Computed values

Q: What does r2SCAN meta-GGA give for V2WRu9 (R3m)?
A: The absorption of a small sphere in water (400 to 700 nm) is 6.4 μm²/μm³ and the absorption of a small sphere in water (700 to 1350 nm) is 2.5 μm²/μm³.

Q: What does r2SCAN+rVV10 give for tetragonal SrBi2Cu2O4Se2 (I4/mmm, #139)?
A: The absorption of a small sphere in water (400 to 700 nm) is 7.0 μm²/μm³ and the absorption of a small sphere in water (700 to 1350 nm) is 18 μm²/μm³.

Task: estimate the r2SCAN+rVV10 result for CaLa3Bi4 (Pm-3m).
Answer: absorption of a small sphere in water (400 to 700 nm) 12 μm²/μm³ and absorption of a small sphere in water (700 to 1350 nm) 9.0 μm²/μm³

Q: What does r2SCAN meta-GGA give for rhombohedral Pd2ZrAl (R-3m, #166)?
A: The absorption of a small sphere in water (400 to 700 nm) is 18 μm²/μm³ and the absorption of a small sphere in water (700 to 1350 nm) is 8.6 μm²/μm³.

Task: estimate the r2SCAN meta-GGA result for orthorhombic Sc4Se2S (Cmmm, #65).
Answer: absorption of a small sphere in water (400 to 700 nm) 34 μm²/μm³ and absorption of a small sphere in water (700 to 1350 nm) 6.6 μm²/μm³

Q: What does r2SCAN meta-GGA give for tetragonal ZrPd4Zn2Ga (P4/mmm, #123)?
A: The absorption of a small sphere in water (400 to 700 nm) is 15 μm²/μm³ and the absorption of a small sphere in water (700 to 1350 nm) is 7.8 μm²/μm³.

Task: estimate the r2SCAN meta-GGA result for rhombohedral SrCuAu4In2 (R-3m, #166).
Answer: absorption of a small sphere in water (400 to 700 nm) 19 μm²/μm³ and absorption of a small sphere in water (700 to 1350 nm) 2.9 μm²/μm³

Q: What does r2SCAN+U give for trigonal LaCoRuO6 (P312, #149)?
A: The absorption of a small sphere in water (400 to 700 nm) is 12 μm²/μm³ and the absorption of a small sphere in water (700 to 1350 nm) is 3.1 μm²/μm³.

Task: estimate the r2SCAN meta-GGA result for Y6Se3S2 (C2/m).
Answer: absorption of a small sphere in water (400 to 700 nm) 40 μm²/μm³ and absorption of a small sphere in water (700 to 1350 nm) 6.5 μm²/μm³

Q: What does r2SCAN meta-GGA give for monoclinic KV2TeO8 (C2/m, #12)?
A: The absorption of a small sphere in water (400 to 700 nm) is 3.9 μm²/μm³ and the absorption of a small sphere in water (700 to 1350 nm) is 5.7 μm²/μm³.

Q: What does r2SCAN meta-GGA give for Fe2WSi (P4/mmm)?
A: The absorption of a small sphere in water (400 to 700 nm) is 12 μm²/μm³ and the absorption of a small sphere in water (700 to 1350 nm) is 3.9 μm²/μm³.

Q: What does r2SCAN meta-GGA give for monoclinic LaMg3Ir (P2_1/m, #11)?
A: The absorption of a small sphere in water (400 to 700 nm) is 20 μm²/μm³ and the absorption of a small sphere in water (700 to 1350 nm) is 4.6 μm²/μm³.